First-principles data

r²SCAN gives K2(HCO3)F·H2O in P21/m a principal component of the electric field gradient at the potassium site of -1.42 ×10²¹ V/m², an EFG asymmetry (K) of 0.43, a magnitude of the K quadrupole coupling constant of 2.07 MHz, a highest nuclear quadrupole resonance frequency of potassium of 1.07 MHz, a principal component of the electric field gradient at the carbon site of 2.72 ×10²¹ V/m² and an EFG asymmetry (C) of 0.93.